| formula | symmetry | system | experimental value | functional | vacuum work function [eV] |
|---|---|---|---|---|---|
| TiOF | #123 | (110) surface | - | r2SCAN+rVV10 | 2.84 |
| Cu<sub>2</sub>Al<sub>3</sub> | #164 | (11-20) surface | - | r²SCAN | 4.56 |
| YGe<sub>3</sub> | #63 | (130) surface | - | r²SCAN | 4.02 |
| Zr4Al5 | I4/mmm | (301) surface | - | r²SCAN | 4.31 |
| Y2N | R-3m | (10-14) surface | - | r2SCAN+rVV10 | 2.73 |
| TiHg | #123 | (101) surface | - | r²SCAN | 4.42 |
| RuO<sub>2</sub> | #141 | (101) surface | RuO2 (P42/mnm): work function 5.1 eV | r²SCAN | 5.31 |
| Th<sub>4</sub>Ni<sub>2</sub>C<sub>5</sub> | #47 | (111) surface, no spin | - | r²SCAN | 2.72 |
| antiperovskite Sc<sub>3</sub>InN | - | (111) surface | - | r²SCAN | 4.24 |
| Ni<sub>2</sub>BiTe | #187 | (11-22) surface, no spin | - | r2SCAN+rVV10 | 4.26 |
| Cs<sub>4</sub>Rb<sub>2</sub>O | #11 | (001) surface | - | r²SCAN | 1.60 |
| TlY<sub>5</sub>Te<sub>4</sub> | #87 | (001) surface | - | r²SCAN | 3.15 |
| Mo3Re2C | P4132 | (210) surface | - | r²SCAN | 4.20 |
| CaGdPd<sub>2</sub>As<sub>2</sub> | #194 | (11-28) surface | - | r²SCAN | 4.04 |
| Zr<sub>6</sub>ZnO | #2 | (1-12) surface | - | r²SCAN | 3.59 |
| InSnTe2 | R-3m | (21-34) surface | - | r2SCAN+rVV10 | 4.42 |
| Li<sub>2</sub>Ni<sub>3</sub>Zn<sub>4</sub> | #164 | (11-20) surface, no spin | - | r²SCAN | 4.12 |
| CrAl<sub>3</sub> | #221 | (110) surface | - | r²SCAN | 4.41 |
| Hf<sub>2</sub>Hg | #139 | (103) surface | - | r²SCAN | 4.34 |
| DyHfB<sub>4</sub> | #191 | (0001) surface | - | r²SCAN | 3.08 |
| CaRhAs<sub>2</sub> | #63 | (150) surface | - | r2SCAN+rVV10 | 4.21 |
| Hf<sub>2</sub>Sn | #62 | (013) surface | - | r2SCAN+rVV10 | 4.13 |
| Zr<sub>4</sub>SiC<sub>2</sub> | #194 | (10-11) surface | - | r²SCAN | 3.23 |
| OsAl | Pm-3m | (310) surface | - | GGA-PBEsol | 4.45 |